When Cd4ZnS5 (I-4m2) (-2.4% biaxial strain in the (001) plane, other dimensions held) is calculated with r²SCAN, the onset of the high-absorption region (α ≥ 10/μm) is 3.337 eV, the spectral reflectance at 589 nm is 20.29 %, the index of refraction n for 589 nm light is 2.622, the index of refraction n for 193 nm light is 2.510 and the absorption index k at 193 nm is 1.829.
When MgLa₂ZrO₆ (#148) is calculated with M06-HF, the onset of the high-absorption region (α ≥ 10/μm) is 13.46 eV, the spectral reflectance at 589 nm is 6.665 %, the index of refraction n for 589 nm light is 1.696, the absorption index k at 589 nm is 0.000, the index of refraction n for 193 nm light is 1.765 and the absorption index k at 193 nm is 0.000.
When TlAlPo2 (I4/mcm) is calculated with M11-L, the onset of the high-absorption region (α ≥ 10/μm) is 2.241 eV, the spectral reflectance at 589 nm is 35.39 %, the index of refraction n for 589 nm light is 3.919, the absorption index k at 589 nm is 0.256, the index of refraction n for 193 nm light is 1.237 and the absorption index k at 193 nm is 2.225.
We ran DD-RSH-CAM on α-tellurium dioxide ((001) biaxial strain, ε = +2%) and found that its onset of the high-absorption region (α ≥ 10/μm) is 5.063 eV, its spectral reflectance at 589 nm is 13.46 %, its index of refraction n for 589 nm light is 2.159, its absorption index k at 589 nm is 0.000, its index of refraction n for 193 nm light is 2.677 and its absorption index k at 193 nm is 1.266. Experiment gives unstrained TeO2 (P41212) a refractive index of 2.26 (at 633 nm).